DFT results

At the rev-vdW-DF2//r2SCAN+rVV10 level, HfCl4 adsorbed on a full inhibitor layer of butanethiol (bound by BuSH + OH* → C4H9S* + H2O; 5.8 per nm²) on hydroxylated (0001) surface of hexagonal La2O3 with 10.0 OH groups per nm² (1.20 nm² cell) (remark: not checked against measurements; the slab has a lower form; the surface has many forms, and lower ones may exist) shows a molecular ΔE_ads (negative for binding) of -0.31 eV.
At the transition-state theory on optB88-vdW//r2SCAN+rVV10 level, the reaction Ru(tmm)(CO)3 → C7H5O3Ru* + H* (by C-H scission; Ru(tmm)(CO)3 = tricarbonyl(trimethylenemethane)ruthenium) at a full inhibitor layer of 1,3-dimethylimidazol-2-ylidene (bound by IMe → C5H7N2* + ½ H2; 3.8 per nm²), less one molecule per cell, on Ru(0001) (clean surface) (1.57 nm² cell, gas at 10 Pa) (remark: not checked against measurements; assumes that the H is carried off; the top may be a constrained point on the way into the layer; with estimated vibrations) shows a log10 of the net rate per site in s⁻¹ at 150 °C, ignoring competing reactions of -0.9, a log10 of the net rate per site in s⁻¹ at 250 °C, ignoring competing reactions of -1.0 and a log10 of the net rate per site in s⁻¹ at 350 °C, ignoring competing reactions of -1.0.
According to r2SCAN+rVV10, H2 adsorbed on Ru(EtCp)(dmpd)-exposed amorphous Al2O3 (7.2 OH·nm⁻²) carrying O-Ru(EtCp)* from reaction with O-H*, with Hdmpd released (1.11 nm² cell) (remark: a bond of the adsorbed molecule is much longer than in the gas; one patch of a glass that a learned potential made; the slab has a lower form) has an adsorption-induced dipole moment per cell, positive if its positive end points away from the surface of 0.22 e Å, a zero-point vibrational energy correction to E_ads of 0.17 eV and an entropy change on adsorption (harmonic approximation, 250 °C, 1 bar) of -128 J/(mol K).
At the optB88-vdW//r2SCAN+rVV10 level, the reaction Ru(EtCp)2 → C14H17Ru* + H* (by C-H scission, on the surface's metal atoms; Ru(EtCp)2 = bis(ethylcyclopentadienyl)ruthenium) at a full inhibitor layer of phenylphosphonic acid (bound by PhPO3H2 → PC6H6O3* + ½ H2; 4.5 per nm²) on bare TiN(100) (1.78 nm² cell) (remark: not checked against measurements; from a constrained structure, not a true saddle) shows a TS energy relative to separated reactants of 2.82 eV and a change in transition-state energy on inhibition, inhibited minus uninhibited, most favourable site on each surface of 2.61 eV.